DFT results

Formula  Space group  Case  measured  Method  Result
Sn2Te3  R-3m  -  -  rVV10  unit-cell parameter a 4.354 Å; unit-cell parameter c 61.66 Å; ρ_calc 6.105 g/cc; average nearest-neighbor distance 3.042 Å; min. Sn–1NN distance 2.995 Å; longest Sn–neighbour distance in the first coordination sphere 3.425 Å
Sb4Te3  R-3m, No. 166  under uniaxial strain of -1.5% in the [11-20] direction  unstrained Sb4Te3 (laitakarite type, R-3m): a = 4.26, c = 41.55 Å  r²SCAN  unit-cell parameter a 4.311 Å; unit-cell parameter c 43.89 Å; ρ_calc 6.194 g/cc; average nearest-neighbor distance 2.998 Å; min. Sb–1NN distance 2.909 Å; longest Sb–neighbour distance in the first coordination sphere 3.179 Å